GGA-PBE run on rhombohedral Ge₇Si₃ (R3m, #160), neutral germanium-on-silicon antisite (site 3 of 3), 40-atom host supercell finished: calculated widest gap near the Fermi level = 0.310 eV, calculated gap between filled and empty levels = 0.310 eV
GGA-PBEsol run on cubic copper silver iodide CuAg₃I₄ (P4̄3m, #215) finished: hole mass (harmonic mean over directions) = 0.383 m_e, shear modulus (Hill average) = 8.08 GPa, Young's modulus (Hill average) = 22.61 GPa, highest zone-centre vibration of the computed cell = 139.4 cm⁻¹, energy of mixing from CuI and AgI in the F-43m structure = 4.901 meV/atom
HSE06@PBE run on beta-GaAlO₃(1 1 0), 8.7 Å thick finished: electron affinity = 3.68 eV
GGA-PBE run on monoclinic indium gallium nitride InGa₃N₄ (Pm, #6) finished: volume = 12.8 Å³/atom